## rhombohedral CoFeSi4 (R-3m, rhombohedral), +1.2% strain applied along the [1-100] axis
PET-OMat-S (machine-learned potential) results
E_strained − E_unstrained: 0.808 meV per atom
uniaxial stress (tension positive): 1.558 GPa

## TiWCo6 (P4/mmm), +1.5% biaxial strain in the (001) plane
PET-OMat-S (machine-learned potential) results
E_strained − E_unstrained: 4.663 meV per atom
⟨σ_∥⟩ (tension positive): 4.244 GPa

## monoclinic Ge2N8SiSn3 (Pm, monoclinic), (100) in-plane biaxial strain of -0.75%
r2SCAN meta-GGA results
E_strained − E_unstrained: 1.519 meV per atom
⟨σ_∥⟩ (tension positive): -2.054 GPa

## GeSi2O6 (C2), +1.5% biaxial strain in the (001) plane
rigid-ion Morse (force field) results
E_strained − E_unstrained: 1.366 meV per atom
⟨σ_∥⟩ (tension positive): 1.043 GPa

## YNi2B2C (I4/mmm), -1.5% biaxial strain in the (110) plane
MACE-MPA-0 (machine-learned potential) results
E_strained − E_unstrained: 5.910 meV per atom
⟨σ_∥⟩ (tension positive): -5.965 GPa

## monoclinic C2Ge2Si3Sn (Cm, monoclinic), +1% equibiaxial strain in (010), other strain components zero
PET-OMAD-S (machine-learned potential) results
E_strained − E_unstrained: 2.092 meV per atom
⟨σ_∥⟩ (tension positive): 2.052 GPa

## rhombohedral InN5Sc4 (R-3m, rhombohedral), +3% equibiaxial strain in (0001), other strain components zero
PET-MAD-S 1.6 (machine-learned potential) results
E_strained − E_unstrained: 30.07 meV per atom
⟨σ_∥⟩ (tension positive): 12.98 GPa

## wurtzite aluminum nitride, (0001) in-plane biaxial strain of +1%
DFT (PBE) results
E_strained − E_unstrained: 2.846 meV per atom
⟨σ_∥⟩ (tension positive): 4.289 GPa